DFT results

r2SCAN+rVV10 run on hydroxylated (0001) slab of hexagonal La₂O₃ (OH coverage: 10.0 nm⁻²), Al atom (in AlClHO; bonded to O and Cl, and to 2 O of the surface) of the adsorbed product of the step O-AlMeCl* + H2O → O-AlCl(OH)* + CH4 (earlier: AlMe2Cl monomer binds at O-H and loses Me as CH4), coverage 0.83 per nm² (remark: one of several forms of this termination; the surface is metastable, as it has a lower form; the product may have lower forms) finished: r(Al-O) = 1.73 Å, r(Al-Cl) = 2.20 Å, shortest adsorbate–surface Al–O distance = 1.72 Å, d_max(Al–O_surf) = 1.80 Å, height relative to the topmost heavy atom of the surface before adsorption = 1.1 Å
r2SCAN+rVV10 run on clean Cu₂O(111) slab, Al atom (in C4H10AlO; bonded to O and C, and to 2 O of the surface) of reacted AlMe2(OiPr) (split into C4H10AlO (on Cu and O) and CH3 (on O)), coverage 0.81 per nm² (remark: another termination may be more stable; the surface is metastable, as it has a lower form; includes a rearrangement of the slab; other products may be lower) finished: r(Al-O) = 1.74 Å, r(Al-C) = 1.95 Å, shortest adsorbate–surface Al–O distance = 1.81 Å, d_max(Al–O_surf) = 1.82 Å, height relative to the topmost heavy atom of the surface before adsorption = 1.3 Å
r²SCAN run on c-indium oxide, W–Al defect pair (W_{In}–Al_{In}), charge +3, C1 symmetry finished: shortest Al–O bond length at the defect = 1.822 Å, total spin magnetic moment = 0 Bohr magnetons